Q: What does DFT-PBE give for ordered Li0.5K0.5Br (P4/mmm)?
A: The a-axis lattice constant is 3.777 Å, the length of lattice vector c is 23.04 Å, the D_calc is 3.120 g cm⁻³ and the ⟨d_NN⟩ is 3.270 Å.

Task: estimate the DFT-PBE result for RbAsF6 (R-3).
Answer: a-axis lattice constant 5.663 Å, D_calc 3.163 g cm⁻³, ⟨d_NN⟩ 1.926 Å, shortest bond length from Rb to its first coordination sphere 2.974 Å and maximum first-shell bond length around rubidium 2.974 Å

Q: What does rev-vdW-DF2 give for Tl2GeCl3I3 (R3m) (biaxially strained by -1.5% in the (0001) plane)?
A: The a-axis lattice constant is 7.489 Å, the length of lattice vector c is 17.68 Å, the D_calc is 5.617 g cm⁻³, the ⟨d_NN⟩ is 2.738 Å, the shortest bond length from Ge to its first coordination sphere is 2.335 Å and the maximum first-shell bond length around germanium is 2.335 Å.

Task: estimate the DFT-PBEsol result for Ba2TiSnO6 (P4/mmm).
Answer: a-axis lattice constant 5.732 Å, length of lattice vector c 4.073 Å, D_calc 6.667 g cm⁻³, ⟨d_NN⟩ 2.169 Å, shortest bond length from Sn to its first coordination sphere 2.037 Å and maximum first-shell bond length around tin 2.082 Å

Q: What does DFT-PBEsol give for GaAlO3 (Cm) (biaxially strained by -0.75% in the (100) plane)?
A: The a-axis lattice constant is 12.16 Å, the b is 2.960 Å, the length of lattice vector c is 5.680 Å, the D_calc is 4.835 g cm⁻³, the ⟨d_NN⟩ is 1.823 Å and the shortest bond length from Ga to its first coordination sphere is 1.819 Å.

Q: What does DFT-PBE give for MgCdZn2O4 (Cm) (-1% biaxial strain in the (001) plane)?
A: The a-axis lattice constant is 12.14 Å, the b is 3.338 Å, the length of lattice vector c is 5.872 Å, the D_calc is 5.192 g cm⁻³, the ⟨d_NN⟩ is 2.014 Å and the shortest bond length from Cd to its first coordination sphere is 2.169 Å.

Q: What does DFT (LDA) give for MnFe3 (Cmmm)?
A: The a-axis lattice constant is 4.787 Å, the b is 6.775 Å, the length of lattice vector c is 2.394 Å, the D_calc is 9.514 g cm⁻³, the ⟨d_NN⟩ is 2.394 Å and the minimum nearest-neighbour distance for Fe is 2.394 Å.

Task: estimate the DFT-r2SCAN result for CdHg3Zn2O6 (P3m1) (at a pressure of 9 GPa).
Answer: a-axis lattice constant 3.274 Å, length of lattice vector c 18.19 Å, D_calc 9.253 g cm⁻³, ⟨d_NN⟩ 2.019 Å, shortest bond length from Hg to its first coordination sphere 2.112 Å and maximum first-shell bond length around mercury 2.246 Å

Q: What does DFT-PBEsol give for La2ScAlO6 (I4/m) (+1.6% biaxial strain in the (001) plane)?
A: The a-axis lattice constant is 5.582 Å, the length of lattice vector c is 7.776 Å, the D_calc is 6.110 g cm⁻³, the ⟨d_NN⟩ is 2.035 Å, the shortest bond length from Al to its first coordination sphere is 1.861 Å and the maximum first-shell bond length around aluminum is 1.950 Å.

Q: What does DFT (LDA) give for In2AlPAs2 (Cm)?
A: The a-axis lattice constant is 13.60 Å, the b is 4.119 Å, the length of lattice vector c is 5.812 Å, the D_calc is 4.928 g cm⁻³, the ⟨d_NN⟩ is 2.438 Å and the angle between the a and c axes of the conventional cell is 115.1 °.

Q: What does DFT-PBEsol give for HfMoN2 (P-6m2)?
A: The a-axis lattice constant is 2.929 Å, the length of lattice vector c is 5.765 Å, the D_calc is 11.73 g cm⁻³, the ⟨d_NN⟩ is 2.189 Å, the shortest bond length from Mo to its first coordination sphere is 2.156 Å and the maximum first-shell bond length around molybdenum is 2.156 Å.

Q: What does DFT-r2SCAN give for Zn2PH (P-6m2) (at 2 GPa)?
A: The a-axis lattice constant is 3.950 Å, the length of lattice vector c is 4.617 Å, the D_calc is 4.331 g cm⁻³, the ⟨d_NN⟩ is 2.281 Å, the shortest bond length from P to its first coordination sphere is 2.281 Å and the maximum first-shell bond length around phosphorus is 2.309 Å.

Task: estimate the DFT-PBEsol result for CaMgOS (R3m) (at a pressure of 2.5 GPa).
Answer: a-axis lattice constant 3.485 Å, length of lattice vector c 17.18 Å, D_calc 3.100 g cm⁻³, ⟨d_NN⟩ 2.388 Å, shortest bond length from Mg to its first coordination sphere 2.355 Å and maximum first-shell bond length around magnesium 2.471 Å

Q: What does DFT-PBE give for Al2CS (R3m) (biaxially strained by -1.2% in the (0001) plane)?
A: The a-axis lattice constant is 3.415 Å, the length of lattice vector c is 18.33 Å, the D_calc is 2.638 g cm⁻³, the ⟨d_NN⟩ is 2.035 Å, the shortest bond length from S to its first coordination sphere is 2.310 Å and the maximum first-shell bond length around sulfur is 2.628 Å.

Q: What does PBE+D3(BJ) give for ordered In0.25Ga0.75Te0.5Se0.5 (P3m1) (biaxially strained by -4.5% in the (0001) plane)?
A: The a-axis lattice constant is 3.813 Å, the length of lattice vector c is 16.82 Å, the D_calc is 5.777 g cm⁻³, the ⟨d_NN⟩ is 2.555 Å, the shortest bond length from Ga to its first coordination sphere is 2.446 Å and the maximum first-shell bond length around gallium is 2.613 Å.

Task: estimate the DFT-PBE result for ordered Ba0.5Sr0.5F2 (P4/mmm).
Answer: a-axis lattice constant 4.270 Å, length of lattice vector c 6.087 Å, D_calc 4.503 g cm⁻³ and ⟨d_NN⟩ 2.592 Å